Calculated properties

Crystal & Symmetry & Method & Result \\
\hline
K$_{2}$TeO$_{3}$ & P$\bar{3}$ & r²SCAN for the defects, against the other code's G0W0 band edges & n-type Fermi-level limit below the G₀W₀ conduction band edge 1.26 eV \\
Ni4GeB & P21/m & r2SCAN & V/N 10.3 Å^3/atom \\